{"formula": "tetragonal Ga2GeTe", "sg": "I-42d", "case": "(001) in-plane biaxial strain of +3%, no out-of-plane cell relaxation", "xc": "PET-OMat-S (machine-learned potential)", "lowest optical-branch frequency at the BZ center (negative for an imaginary mode) [cm⁻¹]": 56.95}
{"formula": "hexagonal Rb2Ag2SeTe", "sg": "P-6m2", "case": "-3% equibiaxial strain in (10-10)", "xc": "DFT-r2SCAN", "lowest optical-branch frequency at the BZ center (negative for an imaginary mode) [cm⁻¹]": 42.18}
{"formula": "HfTiSi2O8", "sg": "I-4m2", "xc": "DFT-PBEsol", "lowest optical-branch frequency at the BZ center (negative for an imaginary mode) [cm⁻¹]": 129.5, "directionally averaged lattice thermal conductivity κ_L at room temperature [W m-1 K-1]": 9.939, "lattice thermal conductivity κ_⊥ (normal to c) at room temperature [W m-1 K-1]": 10.01, "lattice contribution to the c-axis thermal conductivity at room temperature [W m-1 K-1]": 9.797, "Tr(κ_L)/3 at room temperature with zero isotopic mass variance [W m-1 K-1]": 9.988}
{"formula": "tetragonal W4MoAl", "sg": "P4/mmm", "xc": "HISS", "lowest optical-branch frequency at the BZ center (negative for an imaginary mode) [cm⁻¹]": 77.65}
{"formula": "AlBAs2", "sg": "P-4m2", "case": "+1.5% biaxial strain in the (001) plane", "xc": "DFT-r2SCAN", "lowest optical-branch frequency at the BZ center (negative for an imaginary mode) [cm⁻¹]": 86.91}
{"formula": "orthorhombic VW2NbC4", "sg": "Cmmm", "xc": "PET-MAD-S 1.6 (machine-learned potential)", "lowest optical-branch frequency at the BZ center (negative for an imaginary mode) [cm⁻¹]": -139.3}
{"formula": "Ge2Sn2S3Te", "sg": "Amm2", "xc": "rVV10", "lowest optical-branch frequency at the BZ center (negative for an imaginary mode) [cm⁻¹]": -144.0}
{"formula": "Heusler TiCo2Al", "sg": "Fm-3m", "xc": "DFT-r2SCAN", "lowest optical-branch frequency at the BZ center (negative for an imaginary mode) [cm⁻¹]": 237.5}
{"formula": "hexagonal LiI (lithium iodide)", "sg": "P6_3mc", "xc": "DFT-PBEsol", "lowest optical-branch frequency at the BZ center (negative for an imaginary mode) [cm⁻¹]": 29.18}
{"formula": "alpha-diplatinum silicide", "case": "+5.4% shear, axes [110] and [001]", "xc": "HISS", "lowest optical-branch frequency at the BZ center (negative for an imaginary mode) [cm⁻¹]": 146.1}
{"formula": "hexagonal PtNi2Cu3", "sg": "P-6m2", "xc": "MACE-MPA-0 (machine-learned potential)", "lowest optical-branch frequency at the BZ center (negative for an imaginary mode) [cm⁻¹]": 45.21}
{"formula": "orthorhombic W2Ru", "sg": "Cmmm", "xc": "DFT-r2SCAN", "lowest optical-branch frequency at the BZ center (negative for an imaginary mode) [cm⁻¹]": -42.11}
{"formula": "tetragonal ZrTiPd", "sg": "P4/nmm", "case": "+1.6% equibiaxial strain in (001)", "xc": "DFT-HSE06", "lowest optical-branch frequency at the BZ center (negative for an imaginary mode) [cm⁻¹]": 80.24}
{"formula": "cubic Ti3AuN", "sg": "Pm-3m", "xc": "DFT-PBEsol", "lowest optical-branch frequency at the BZ center (negative for an imaginary mode) [cm⁻¹]": 134.6}
{"formula": "tetragonal BaAu2Zn2", "sg": "I4/mmm", "xc": "HSE12s", "lowest optical-branch frequency at the BZ center (negative for an imaginary mode) [cm⁻¹]": 55.27}
{"formula": "monoclinic K2PdO3", "sg": "C2/m", "xc": "SevenNet-0 (machine-learned potential)", "lowest optical-branch frequency at the BZ center (negative for an imaginary mode) [cm⁻¹]": 20.69}
{"formula": "BaCaNi", "sg": "P21/m", "case": "+1% uniaxial strain along [100]", "xc": "GAM", "lowest optical-branch frequency at the BZ center (negative for an imaginary mode) [cm⁻¹]": 51.02}
{"formula": "monoclinic GeSn2Te2Se", "sg": "C2", "xc": "PET-OMat-S (machine-learned potential)", "lowest optical-branch frequency at the BZ center (negative for an imaginary mode) [cm⁻¹]": -83.43}
{"formula": "orthorhombic Y2GeO5 (yttrium oxyorthogermanate)", "sg": "Cmc2_1", "case": "(001) in-plane biaxial strain of +2%, no out-of-plane cell relaxation", "xc": "DFT-r2SCAN", "lowest optical-branch frequency at the BZ center (negative for an imaginary mode) [cm⁻¹]": 86.02, "mean clamped-ion dielectric constant": 3.676, "orientationally averaged refractive index in the long-wavelength limit": 1.917, "experiment": "unstrained Y2GeO5 (phase not stated): refractive index = 1.848"}
{"formula": "rhombohedral PdTe (palladium monotelluride)", "sg": "R-3m", "xc": "r2SCAN+rVV10", "lowest optical-branch frequency at the BZ center (negative for an imaginary mode) [cm⁻¹]": 82.21}
{"formula": "C49 TiSi2", "sg": "Cmcm", "case": "+2% biaxial strain in the (100) plane", "xc": "DFT-r2SCAN", "lowest optical-branch frequency at the BZ center (negative for an imaginary mode) [cm⁻¹]": 194.7}
{"formula": "rhombohedral Sc2Co3Ga", "sg": "R-3m", "case": "5 GPa", "xc": "optPBE-vdW", "lowest optical-branch frequency at the BZ center (negative for an imaginary mode) [cm⁻¹]": 101.0}
{"formula": "inverse Heusler Ti2CoGa", "xc": "DFT-PBEsol", "lowest optical-branch frequency at the BZ center (negative for an imaginary mode) [cm⁻¹]": 168.1}
{"formula": "cubic TeN2", "sg": "Fd-3m", "case": "in the unit cell of WN2", "xc": "DFT-PBEsol", "lowest optical-branch frequency at the BZ center (negative for an imaginary mode) [cm⁻¹]": -272.3}
{"formula": "Ga3AlP4", "sg": "Cm", "xc": "GFN1-xTB (tight binding)", "lowest optical-branch frequency at the BZ center (negative for an imaginary mode) [cm⁻¹]": 54.62}
{"formula": "rhombohedral Ag2ZrCl6", "sg": "R-3", "case": "-2% equibiaxial strain in (0001)", "xc": "r2SCAN+D3(BJ)", "lowest optical-branch frequency at the BZ center (negative for an imaginary mode) [cm⁻¹]": 36.49}
{"formula": "BaNiSn3", "sg": "I4mm", "case": "+2% biaxial strain in the (001) plane, other dimensions held", "xc": "DFT-PBEsol", "lowest optical-branch frequency at the BZ center (negative for an imaginary mode) [cm⁻¹]": 73.75}
{"formula": "orthorhombic KGa2F7", "sg": "Cmmm", "case": "in the unit cell of KSc2F7", "xc": "DFT-PBEsol", "lowest optical-branch frequency at the BZ center (negative for an imaginary mode) [cm⁻¹]": -75.86, "mean clamped-ion dielectric constant": 2.485, "orientationally averaged refractive index in the long-wavelength limit": 1.576}
{"formula": "rhombohedral ThOsH6", "sg": "R-3m", "xc": "SevenNet-l3i5 (machine-learned potential)", "lowest optical-branch frequency at the BZ center (negative for an imaginary mode) [cm⁻¹]": -106.6}
{"formula": "A-type Y2O3", "sg": "P-3m1", "case": "+1.8% shear strain between [0001] and [11-20]", "xc": "DFT-PBEsol", "lowest optical-branch frequency at the BZ center (negative for an imaginary mode) [cm⁻¹]": 139.3, "mean clamped-ion dielectric constant": 4.502, "orientationally averaged refractive index in the long-wavelength limit": 2.122, "experiment": "unstrained Y2O3 (Ia-3): electronic permittivity = 3.7 (square of refractive index), refractive index = 1.92 (average index)"}
{"formula": "Ru3CuSi2", "sg": "P4/mmm", "xc": "PET-MAD-S 1.6 (machine-learned potential)", "lowest optical-branch frequency at the BZ center (negative for an imaginary mode) [cm⁻¹]": 71.08}
{"formula": "chalcopyrite CuGaSe2", "sg": "I-42d", "case": "-0.5% biaxial strain in the (100) plane", "xc": "HISS", "lowest optical-branch frequency at the BZ center (negative for an imaginary mode) [cm⁻¹]": 67.40}